DFT results

Task: estimate the GGA-PBEsol result for a two-dimensional (2D) nanosheet of Bi3SbSe3Te3.
Answer: average electron effective mass 0.10 m₀

Q: What does GGA-PBEsol give for rhombohedral LuGaO3 (R3c, #161)?
A: The average electron effective mass is 0.36 m₀.

Task: estimate the GGA-PBEsol result for monoclinic Ga2AlSbAs2 (C2, #5).
Answer: average electron effective mass 0.04 m₀

Task: estimate the GGA-PBE result for Pb6SeS5 (C2/m) (remark: doubtful).
Answer: average electron effective mass 0.15 m₀

Task: estimate the optB88-vdW result for W2SSe3 (C2/m) (remark: doubtful).
Answer: average electron effective mass 0.55 m₀

Task: estimate the PBE+D3(BJ) result for orthorhombic Mg3AlBS6 (Pmn21, #31) (remark: doubtful).
Answer: average electron effective mass 1.56 m₀

Task: estimate the rev-vdW-DF2 result for a two-dimensional (2D) nanosheet of monoclinic Ge2SSe (P21/m, #11) (2 layers) (remark: doubtful).
Answer: average electron effective mass 1.48 m₀

Q: What does rev-vdW-DF2 give for a two-dimensional (2D) nanosheet of rhombohedral Sn2BiNbO6 (R3, #146) (1 layer)?
A: The average electron effective mass is 5.12 m₀.